DFT results

- yttrium metaborate in No. 72, -1.2% biaxial strain in the (100) plane: r2SCAN+SOC orientationally averaged effective hole mass (harmonic average) 2.354 m0, energy difference ΔE with respect to the unstrained lattice 3.849 meV per atom, half-trace of the in-plane stress tensor (compression negative) -5.359 GPa
- w-boron nitride in No. 186, +2.4% uniaxial strain along [1-100], other dimensions held: DFT (LDA) orientationally averaged effective hole mass (harmonic average) 0.697 m0, energy difference ΔE with respect to the unstrained lattice 9.965 meV per atom, uniaxial stress σ (positive in tension) 22.28 GPa
- Cu1 I1 In1 P1 in No. 24: DFT-PBE (remark: doubtful: the gap is so narrow that the bands may be inverted) orientationally averaged effective hole mass (harmonic average) 0.182 m0
- SiGe in C2/c, at 1.5 GPa: DFT-PBE orientationally averaged effective hole mass (harmonic average) 0.146 m0